Simulation summary

crystal  symmetry  system  functional  remark  result  expt.
La2Pb5Sn3  P4/mmm, #123  -  r2SCAN  -  mass density 9.35 g/cm3; ΔE vs. competing phases 14 meV per atom; cohesive energy per atom 3.60 eV/atom; total density of states (TDOS) at E_F 0.53 per eV per atom  -
Ag  C2/m, #12  -  r2SCAN+rVV10  -  formation energy 0.08 eV/atom  -
Hf5GaGe3  P63/mcm  (10-11) surface  r2SCAN  -  surface energy 1.83 J m-2  -
CsK3SeS  R-3m  -  HSE06  -  magnetic moment per atom 0.00 μ_B/atom  -
K2LiCrF6  Fm-3m  -  r2SCAN+U  the magnetic order is undecided  max. atomic moment 2.40 μB; magnetisation μ_0M 0.00 T; E(lowest non-FM order) − E(FM) 0.0 meV per magnetic atom  -
anorpiment (As2S3)  -  -  HSE06  -  computed minimum direct band gap 2.89 eV  As2S3 (phase not stated): smallest direct gap 2.9 eV (single crystal, optical absorption and reflectivity)
PtCuAl2  Fm-3m, #225  (110) surface  RPBE  -  hydrogen adsorption energy calculated with the RPBE functional 0.17 eV; ΔE_CO* (RPBE) -0.34 eV; RPBE adsorption energy of H relative to that of CO 0.51 eV  -
Al2GeS2  P-3m1, #164  -  HSE06  -  computed minimum direct band gap 0.92 eV; computed band gap including spin-orbit coupling 0.00 eV  -